Calculated properties

Ti2SeS (Imm2), (100) surface, 8.4 Å film | PET-OMAD-S (machine-learned potential) | surface energy 1.51 J/m2
(001) hafnium oxide surface (Pbca), 15.2 Å thick | PBE (remark: doubtful: it includes the strain energy of another functional's geometry) | surface energy 1.60 J/m2
(100) TiPdSi2 surface (Pmn2_1), 3.9 Å thick | PBE | surface energy 1.22 J/m2
(100) TiTaGeSi3 surface (C2), 8.5 Å thick | RPBE (remark: doubtful: it includes the strain energy of another functional's geometry) | surface energy 1.66 J/m2
(100) TiGaSb surface (Fdd2), 7.9 Å thick | rev-vdW-DF2 (remark: doubtful: it includes the strain energy of another functional's geometry) | surface energy 1.35 J/m2
CoNiB2 (C2/m), (100) surface, 7.2 Å film | PET-OMAD-S (machine-learned potential) | surface energy 2.40 J/m2
(110) zinc-blende gallium phosphide surface, 3.8 Å thick | PET-OMat-S (machine-learned potential) | surface energy 0.58 J/m2 [measured: surface energy 1.9 J/m² (zinc-blende, (110) face)]
(010) Ba3Cd2Sb4 surface (C2/m), 9.9 Å thick | PBEsol (remark: doubtful: it includes the strain energy of another functional's geometry) | surface energy 0.61 J/m2